| Formula | Symmetry | System | Method | Remark | Surface energy γ [J m-2] |
|---|---|---|---|---|---|
| Ba24CrZr5O36 | P-1 | (111) surface | r2SCAN | may be polar | 0.73 |
| ditantalum pentoxide (110) | Pmmn | - | r2SCAN | - | 0.77 |
| Ag₇SeS₃ (001) | Cm | - | r2SCAN | - | 0.34 |
| MnP-type palladium monosilicide (013) | - | - | r2SCAN | - | 1.28 |
| calcium metagermanate perovskite (001) | Pnma | - | r2SCAN | - | 1.33 |
| thallium iridate (111) | Fd3̄m | - | r2SCAN | - | 1.22 |
| Ga₉Ni₁₃ (201̄) | C2/m | nonmagnetic calculation | r2SCAN | - | 1.95 |
| Y₂PbO₂ (105) | I4/mmm | - | r2SCAN | - | 1.00 |